First-principles data

## AlInCr2O8 [P-3m1, No. 164]
r²SCAN results
remark: without LO-TO splitting
highest-frequency Γ mode without LO–TO splitting: 1035 cm-1

## MnIrZn4 [Immm]
GGA-PBEsol results
remark: not the ground state; without LO-TO splitting
highest-frequency Γ mode without LO–TO splitting: 257 cm-1